Calculated properties

compound & symmetry & system & theory & formation energy [eV per atom] \\
\hline
HfRe2 & P63/mmc & - & r2SCAN & -0.44 \\
Sn₂MnLu & Pbam, orthorhombic & - & r2SCAN & -0.41 \\
Zr5VSb2 & I4/mcm & - & r2SCAN & -0.56 \\
Dy2MgTiO6 & P21/c & - & r2SCAN & -3.62 \\
Fe31IrPd32 & I4/mmm & - & r2SCAN & -0.11 \\
ErMoB3 & P21/m & - & r2SCAN & -0.69 \\
SnGa₅Sb₃Te & P1, triclinic & - & r2SCAN+rVV10 & -0.19 \\
V₄Ti₂O₉ & P3̄c1, trigonal & - & r2SCAN+rVV10 & -2.94 \\
ZnMgS₂ & Pmn2₁, orthorhombic & - & r2SCAN+rVV10 & -1.29 \\
TaCo2B4 & Immm & - & r2SCAN & -0.48 \\
Ca4Ag3Sn & Pm & - & r2SCAN & -0.42 \\
Cu₂CaSi₂ & I4/mmm, tetragonal & - & r2SCAN+rVV10 & -0.44 \\
VNb₇Sr₁₆O₂₄N₈ & Amm2, orthorhombic & - & r2SCAN & -2.69 \\
AlBa₂Se₄ & P2₁/c, monoclinic & - & r2SCAN+rVV10 & -1.81 \\
SnHf₁₂Ca₇O₃₂ & Cm, monoclinic & - & r2SCAN & -3.52 \\
NbHf₇Mg₁₆O₃₂ & C2/m, monoclinic & - & r2SCAN & -3.18 \\
Sb₃Te₂ & C2/m, monoclinic & - & r2SCAN+D4 & -0.06 \\
Zn₁₅SrSi₈O₃₂ & P1, triclinic & - & r2SCANh & -2.33 \\
Fe7Co4Ga & P4/mmm & - & r2SCAN & -0.17 \\
Bi₃SmO₆ & R3, rhombohedral & - & r2SCAN & -1.84 \\
LaGe & Cmcm & - & r2SCAN+rVV10 & -0.96 \\
SrSi4O9 & P321 & - & r2SCAN & -3.06 \\
HfMoAl & Amm2 & - & r2SCAN & -0.36 \\
ReW₆TaBa₂₄O₄₈ & Fm3̄m, cubic & spin-restricted & HSE06 & -2.62 \\
GaPdZr₄ & I422, tetragonal & - & r2SCAN & -0.49 \\
Cu₃LaSe₃ & P3̄1m, trigonal & - & r2SCAN & -0.91 \\
In₂PdZr & Cmcm, orthorhombic & - & r2SCAN & -0.48 \\
AgTbBaS₃ & C2/m, monoclinic & - & HSE06 & -1.83 \\
Pt₄Pd₅Mg₂ & P1̄, triclinic & - & revTPSS & -0.36 \\
RuFeNd & Imma, orthorhombic & - & r2SCAN+rVV10 & -0.08 \\
defect chalcopyrite CdGa2Se4 & I-4 & - & r2SCAN+rVV10 & -0.73 \\
Rb3As & P63/mmc & - & optB86b-vdW & -0.34 \\